DFT results

## HgMg2Zn2SeTe4 (Cm)
DFT (PBEsol) results
formation energy: -0.54 eV/atom